Computed values

crystal, case, theory, remark, result
HCHO adsorbed on the α-cristobalite SiO2 (101) surface (4.9 single silanols nm⁻²), molecularly adsorbed at 0.61 per nm², r2SCAN+rVV10, "at best metastable, as a reacted form is lower in r2SCAN+rVV10", "surface deformation energy 0.23 eV; E(adsorbate in adsorbed geometry) − E(relaxed free adsorbate) 0.01 eV; ΔE_int of the deformed adsorbate and slab -0.82 eV; E_ads,nl (nonlocal dispersion part of the adsorption energy) -0.11 eV; adsorption ΔZPE 0.08 eV; ω_max of the adsorbate (harmonic) 3034 1/cm"
DMA on clean W(110), molecularly adsorbed at 0.88 per nm², r2SCAN+rVV10, -, "surface deformation energy 0.14 eV; E(adsorbate in adsorbed geometry) − E(relaxed free adsorbate) 0.04 eV; ΔE_int of the deformed adsorbate and slab -1.75 eV; E_ads,nl (nonlocal dispersion part of the adsorption energy) -0.37 eV"